Simulation summary

Formula, Space group, Case, Method, Remark, Result
amorphous gallium zinc oxide with an atomic Ga:Zn ratio of 5:1, -, "O atom (bonded to 3 Ga; 2.01 Å from the defect) at an O vacancy with one H 2.1 Å away (charge -1; as H on metal; the missing O was bonded to 3 Ga; the metals nearest to the vacant site are Ga at 1.5 Å, Ga at 1.6 Å, Ga at 2.1 Å, Ga at 3.2 Å and Zn at 3.3 Å)", LAK on r2SCAN geometries, such values missed their lab check; a learned potential made the glass; metals trap two of the electrons, C_Q (e²qQ/h) of ¹⁷O 2.83 MHz
elementary step SiH4* → SiH3* + H* on F-covered Ru(0001) with 11.8 preadsorbed F atoms per nm², -, 1.02 nm² of surface per periodic cell, rev-vdW-DF2, "this method missed its lab check on clean surfaces' barriers; the barrier may be too high, as the path starts above the reactants' lowest state; the layer rearranges into a higher form than its reference, and a lower one may exist; a lower path, on which other bonds change too, may exist; the barrier may be too low, as DFT didn't follow the whole path", E_a from the adsorbed reactant 1.02 eV
the reaction CCCC* → 2 C2* on Sc/Si-terminated ScSi(010) (axes c < a < b), -, -, harmonic transition-state theory on RPBE//rev-vdW-DF2, -, "lg(k_fwd/s⁻¹) at 200 °C 1.7; lg(k_fwd/s⁻¹) at 300 °C 3.5; lg(k_fwd/s⁻¹) at 400 °C 4.8; log₁₀(k_−1/s⁻¹), reverse step, per site with θ = 1 for each reacting adsorbate, T = 300 °C 2.4"
α-GeSe, Pnma, Pt on Ge's site, r2SCAN+rVV10, the spin is unsure, unpaired-spin count for q = 0 0.0; unpaired-spin count for q = -2 0.0; unpaired-spin count for q = -3 1; Pt local moment for q = -3 (PAW sphere) 0.27 Bohr magnetons
oxygen vacancy near the interface of silicon (001) with HfSiO4, -, "0.4 Å into the amorphous HfSiO4 from interface 1, the upper (001) face of Si against HfSiO4, total charge 0, reaction: the O vacancy + H2 → 2 H on its cations", RPBE, one path at one site in one model; not checked against measurements, energy change from the isolated neutral site and gaseous H2 to the initial state 0.82 eV; relative energy of the transition state (zero: separated neutral site and H2 gas molecule) 1.69 eV; E_FS relative to neutral site + H2(g) 0.79 eV
Zn replacing Al near the interface of an amorphous Al2O3 layer on amorphous InGaZn4O7, -, "d = 0.1 Å from interface 2 into a-Al2O3, local coordination 4 × O", HSE06, one site in one model, "total spin magnetization in charge state 0 1 Bohr magnetons; minimum bond length at the Zn atom (Zn–O bond), charge state 0 1.862 Å; IAO atomic charge of Zn for the defect in charge state 0 1.53 e; largest atomic Hirshfeld spin population, on O, charge state 0 0.74 Bohr magnetons"
reaction Hf(NH2)CpCl2* → Hf(HCl)Cp(NH)Cl* on Hf/N-terminated HfN(100), -, -, optB88-vdW//rev-vdW-DF2, this method puts whole depositions too far uphill, "surface reaction energy ΔE, each adsorbate in its own cell 2.78 eV"
"(2×1)-reconstructed Ge(100) surface with one Ge–OH and one Ge–H per dimer, all Ge–OH on the same side of the row", -, "surface O atom (bonded to H and Ge, and to Mo of the adsorbate; donating an H bond to O; 0.1 Å below the adsorbate-free surface's top heavy atom) beside intact adsorbed MoO2Cl2, areal coverage of 0.78 per square nanometer", r2SCAN ΔSCF on r2SCAN+rVV10 geometries, "its lab check passed, but had no case like this", binding energy E_b of the oxygen 1s level with respect to the vacuum level of the surface without adsorbates (calibrated to one measured line) 536.77 eV
Cr at the Cu(111)/3C-SiC(111) coincidence interface with Si-terminated SiC, -, "0.72 nm² of interface per solute atom, surface cell ratio 13:9, relative rotation 13.9°, residual SiC strain -1.4% / -1.4%", r2SCAN, "not checked against measurements; an idealized interface, with no sites tried inside the SiC", "solute binding energy at the most stable site relative to a substitutional site in bulk Cu, negative if bound -0.51 eV"
cubic indium phosphide, #216, "Be at the In position complexed with P on the In site, charge state +1", r2SCAN, "such values missed their lab check, which had only other elements; one k-point can split like atoms by about 0.3 eV", "initial-state E_B(defective) − E_B(pristine) for In 3d, averaged over 2 atoms 3.5 Å from the defect center 0.38 eV; P 2p binding energy shift relative to defect-free bulk in the initial-state approximation (single atom 4.0 Å from the defect centre) 0.01 eV; P 2p binding energy shift relative to defect-free bulk in the initial-state approximation (single atom 4.1 Å from the defect centre) 1.13 eV; initial-state E_B(defective) − E_B(pristine) for In 3d, averaged over 2 atoms 5.4 Å from the defect center 0.07 eV; initial-state E_B(defective) − E_B(pristine) for In 3d, averaged over 2 atoms 5.5 Å from the defect center 0.46 eV; In 3d binding energy shift relative to defect-free bulk in the initial-state approximation (single atom 6.1 Å from the defect centre) 0.14 eV"
amorphous indium gallium oxide with an atomic In:Ga ratio of 1:2, -, "O atom (bonded to 1 In and 3 Ga at 1.95 to 2.19 Å), pristine, quenched model 3", LAK on r2SCAN geometries, such values missed their lab check; a learned potential made the glass, C_Q (e²qQ/h) of ¹⁷O 2.65 MHz
single Al adatom on clean TaC(100), -, -, r2SCAN+rVV10, -, "nearest-neighbour distance to C at the saddle point for the most facile hop 2.41 Å; height h at the TS of the most favorable hop, above the top atom of the clean surface 1.92 Å; net Bader charge at the saddle point of the lowest-energy hopping path 0.68 e; adatom local spin magnetic moment, magnitude, by Hirshfeld analysis at the saddle of the minimum-barrier hop 0.00 Bohr magnetons"
amorphous In-Ga oxide (In:Ga = 2:1), -, "O atom (bonded to 4 In; 3.25 Å from the defect) at an O vacancy (charge 0; the missing O was bonded to 3 In; nearest metals In at 1.7 Å, In at 2.0 Å, In at 2.2 Å, In at 3.2 Å and In at 3.3 Å)", LAK on r2SCAN geometries, such values missed their lab check; a learned potential made the glass, C_Q (e²qQ/h) of ¹⁷O -2.04 MHz
the product complex of the gas-phase reaction Al(CH3CH(CH3)O)(CH3)2 + SiF(OSiH3)3 → Al(CH3CH(CH3)O)(CH3)F + Si(CH3)(OSiH3)3, -, singlet; second reactant: a molecular model of a fluoride; surface modeled: silica, PBE0-D3(BJ)//ωB97X-D3(BJ), not checked against measurements, relative enthalpy ΔH at 298 K (isolated reactants taken as zero) -157.8 kJ/mol
gaseous GaCl(NMe2), -, name: chloro(dimethylamido)gallium, binary-encounter-Bethe (BEB) theory on Hartree-Fock orbitals with an ωB97M-V threshold, this method missed its lab check, maximum total electron-impact ionization cross section 13.8 Å²
a shorted capacitor of wurtzite ZnO (0001) between IrAl(110) electrodes, -, "8 cation planes thick, CsCl-type IrAl strained to fit the film, abrupt single-domain model, at the interface that the polarization points away from", r2SCAN+rVV10, not checked against measurements; the electrode is strained by up to 6.5%; an electrode reconstructed, distance between the film's outermost cation plane and the first electrode plane 2.76 Å; vertical buckling in the electrode's terminating layer at the interface 1.25 Å; Bader charge per unit area of the electrode half nearer the interface 5.01 e/nm²; average net Bader charge of the outermost O in the film -1.39 e; maximum vertical offset Δz of the film's O from its outermost cations (positive toward the electrode) 0.69 Å
monoclinic-phase (001) HfO2 on top of a-SiO2, -, O atom (bonded to 1 Si at 1.67 Å and 2 Hf at 2.12 to 2.31 Å; 5.3 Å from the defect's centre; 0.5 Å into the monoclinic HfO2 from the interface) at an O vacancy (charge 0; 1.9 Å into the amorphous SiO2 from the interface) in a stack, r2SCAN ΔSCF on HSE06 geometries, atoms' shifts narrowly missed their lab check; one small model of the interface, "ΔBE of O 1s (reference: mean line inside monoclinic HfO2, defect absent) 0.98 eV"
"Hf(NMe2)4 adsorbed on hydroxylated monoclinic ZrO2(-111), with 2.3 terminal OH, 2.3 bridging OH and 2.3 H2O per nm²", -, "coverage 0.75 per nm², reacted: HfC8H25N4 (with H from the surface, on O and Zr)", r2SCAN+rVV10, not checked against measurements; other products may be lower, "reaction energy for chemisorption from the gas, with reaction at the surface (negative = exothermic) -3.31 eV"
gaseous VF3, -, name: vanadium trifluoride, binary-encounter-Bethe (BEB) theory on G0W0 levels//ωB97X-D3(BJ), not checked against measurements, total electron impact ionisation cross-section at 100 eV 6.96 Å²; total electron impact ionisation cross-section at 200 eV 6.47 Å²; total electron impact ionisation cross-section at 500 eV 4.34 Å²; total electron impact ionisation cross-section at 1000 eV 2.78 Å²
zinc blende cadmium telluride, #216, "Tc at the Cd position, overall spin moment 4 μB when the defect charge is +1, 5 μB when it is 0", DD-r2SCAN, "the spin is unsure; such barriers missed their lab check, and real ones can be far lower", classical electron capture barrier at charge +1 from the configuration coordinate diagram 0.96 eV
Mo3Si (trimolybdenum silicide), #223, "interstitial S, preferred site, S chemical potential from S2(g)", PBEsol on rescaled r2SCAN geometries, not checked against measurements, dissolution energy neglecting zero-point vibrations 4.60 eV; impurity solution energy after r2SCAN zero-point correction 4.65 eV
amorphous gallium zinc oxide with an atomic Ga:Zn ratio of 1:2, -, "O atom (bonded to 1 Ga and 2 Zn; 3.18 Å from the defect) at interstitial H (charge -1; as H on metal; nearest metals Zn at 1.6 Å, Zn at 2.0 Å, Zn at 2.7 Å, Zn at 2.9 Å and Zn at 3.0 Å)", HSE06 on r2SCAN geometries, such values missed their lab check; a learned potential made the glass; usually not the lowest form at this charge; includes a lasting rearrangement of the glass, C_Q (e²qQ/h) of ¹⁷O 4.32 MHz
"BCl3 adsorbed on bare Si(111), with adatoms and rest atoms (2×2)", -, "molecular adsorbate, areal density 0.65 nm⁻²", r2SCAN+rVV10, "at best metastable, as a reacted form is lower in r2SCAN+rVV10", adsorption-induced deformation energy of the surface 0.16 eV; ΔE_def of the adsorbate 1.49 eV; interaction energy between the distorted adsorbate and distorted surface -3.05 eV; dispersion component of the adsorption energy from the nonlocal correlation functional -0.31 eV; change in vibrational zero-point energy (ZPE) due to adsorption 0.00 eV; highest-frequency harmonic mode of the adsorbate 671 cm⁻¹
sphalerite (zinc sulfide), -, "interstitial K, using elemental reference phases for the atomic chemical potentials", rev-vdW-DF2 with HSE06 band edges, a lower state may be missing; not checked against measurements, formation energy for E_F in the middle of the band gap 2.15 eV; most stable charge state with the Fermi level at midgap 1 e
Si-Si scission by HF2⁻(aq) (Si model cluster: Si(SiH3)F2-SiH3), -, "2 additional explicit water molecules, 1 M etchant, associative mechanism", r2SCAN-D4/SMD//B3LYP-D4, this method missed its lab check; the change with temperature is unreliable, log10(k_Eyring/s⁻¹) per bond at 80 °C with 1 mol/L etchant 3.3
wurtzite AlN, P63mc, "Ge on Al's site next to interstitial N, charge -1, spin 1/2, about Cs symmetry, nucleus: Al with 4 N at 1.87 to 1.89 Å, 4.94 Å from the atom with the most spin, mean of 2 alike", PBEsol on HSE06 geometries, this charge is never the stable one; the isotropic part lacks core polarization, ²⁷Al isotropic hyperfine coupling constant 17.8 MHz; b(²⁷Al) = (A_∥ − A_iso)/2 0.72 MHz
luzonite Ga3AlAs4, -, "P at the Ga position, alloy with ordered site occupancies", DD-RSH-CAM, -, "zero-phonon line (ZPL) for hole capture at q = 0 1.10 eV; relaxation energy for hole capture in charge state 0 0.15 eV; average phonon energy for hole capture in charge state 0 29 meV; lower limit on the Huang–Rhys factor for hole capture by a center of charge 0 5.3; classical nonradiative hole-trapping barrier (defect charge 0 before capture) 1.49 eV; free-to-bound emission peak (radiative hole capture, initial q = 0) 0.95 eV"
organosilicate glass (SiCOH) with 25% of the bridging O atoms replaced by CH2 (Si32C16O48H32 supercell), -, "reaction Si-O + H2S → Si-SH + H-O of one molecule with one Si-O bond, product structure from scission of a representative 1.63 Å bond in a 144° Si–O–Si bridge, target Si originally bound to 4 O, departing O to 2 Si", r2SCAN+rVV10, the glass is a bond-switching model, internuclear distance r between the attacked silicon and the leaving oxygen 2.94 Å; d(Si–S) between the attacked atom and the S from the molecule 2.17 Å; d(S_molecule–H_transferred) 2.39 Å; O···H distance (leaving atom to transferred atom) 0.96 Å
reaction RhCp(CO)2* → Rh(cyclo[CCHCHCHCH])(CO)2* + H* on Rh(211) precovered with 7.9 NH per nm², -, 1.78 nm² of surface per periodic cell, rev-vdW-DF2, "this method missed its lab check on clean surfaces' barriers; the barrier may be too low, as DFT didn't follow the whole path; DFT didn't follow the whole path; the saddle is mainly another motion than the bond's breaking", "E_a,app (from the gas-phase reactant) -2.05 eV"
MoS2 monolayer missing one top S in every 16, -, "etch step XeF2(g) → F (held as an anion, near the surface but with no covalent bond to it) + F (on 3 Mo) + Xe (near the surface, with no covalent bond to it) (XeF2 breaking its Xe-F bond), computational cell spanning 1.40 nm² in the surface plane", RPBE//r2SCAN+rVV10, not checked against measurements, E(product) − E(separated reactants) -1.23 eV
first intermediate in the aqueous cleavage of the Si-C bond of Si(OH)3-CH2SiH3 (a cluster model of SiC or SiCO) by HF, -, "6 further explicit waters, etchant at 1 mol/L, dissociative path; at this point: with the bond whole", ωB97M-V/SMD//B3LYP-D4, -, Wiberg bond order between the central Si and the leaving C 0.24; IAO net charge q(Si) of the central atom 1.95 e; partial charge on the leaving carbon from intrinsic atomic orbital analysis -0.97 e
am-HfO2 with a surface OH concentration of 6.7 per nm², -, "surface O atom (bonded to 2 Hf, and to Si of the adsorbate; 1.3 Å below the adsorbate-free surface's top heavy atom) beside intact adsorbed SiMeCl3, areal coverage of 0.84 per square nanometer", r2SCAN on r2SCAN+rVV10 geometries, "one small patch, and a learned potential made the glass; at best metastable, as a reacted form is lower; a bond of the surface opens", "initial-state Bader charge of O (no core hole) -1.50 e; Q_Bader of O (final state, incl. core-hole charge) -0.89 e"